Computed values

formula  case  functional  remark  O–As stretching force constant for the nearest As atom [eV/Å²]  O–Ga stretching force constant for the nearest Ga atom [eV/Å²]  bond-stretching force constant between oxygen and its 2nd closest gallium atom [eV/Å²]  bond-stretching force constant between oxygen and its 2nd closest arsenic atom [eV/Å²]  spring constant for stretching between oxygen and the 3rd closest gallium atom [eV/Å²]
cubic GaAs  O at an interstitial site (Oᵢ), electrically neutral  r2SCAN  rough, as an atom is too loosely held to be harmonic; its structure depends on the supercell's size  22.4  16.5  0.5  1.7  0.4